1. Cu2O, doped with 10^19.6 cm⁻³ Na, grown at 1100 °C with anion share 1 and 10^−0.5 bar of hydrogen, annealed at 550 °C: our DFT code (r²SCAN) (remark: hydrogen from H2 or its compound with the anion, whichever gives it the lower chemical potential) acceptor level above the valence band maximum 0.145 eV
2. Be-doped 4H-SiC (10^16.1 cm⁻³) grown at 2000 °C with an anion share of 1: HSE06 with charged-cell correction acceptor level above the valence band maximum 0.377 eV
3. ZnO, doped with 10^15 cm⁻³ Li, grown at 1000 °C with anion share 0.84 and 10^−1 bar of hydrogen, annealed at 750 °C: HSE (33% exact exchange) with charged-cell correction (remark: hydrogen from H2 or its compound with the anion, whichever gives it the lower chemical potential) acceptor level above the valence band maximum 0.499 eV
4. Mg-doped GaN (10^16.6 cm⁻³) grown at 1400 °C with an anion share of 1: VASP (PBEsol with hybrid band edges) acceptor level above the valence band maximum 0.529 eV
5. 350 °C-grown CuI + 20% CuBr alloy (anion share 1, Li dopant at 10^16.5 atoms/cm³): HSE (33% exact exchange) with PBEsol spin-orbit shift acceptor level above the valence band maximum 0.167 eV
6. 800 °C-grown ZnSe + 11% ZnTe alloy (anion share 0.5, Li dopant at 10^17.3 atoms/cm³): VASP (PBEsol with hybrid band edges) acceptor level above the valence band maximum 0.0779 eV, log10 of the solubility limit in cm⁻³ 20.40, thermodynamic supersaturation -0.587 eV
7. CuInSe₂ with Mg impurities at 10^19 cm⁻³, obtained under growth conditions of T = 850 °C, anion share 1 and Cu share 1: our DFT code (r²SCAN) acceptor level above the valence band maximum 0.0386 eV
8. CuI, doped with 10^15 cm⁻³ Li, grown at 290 °C with anion share 1: HSE (33% exact exchange) with PBEsol spin-orbit shift acceptor level above the valence band maximum 0.150 eV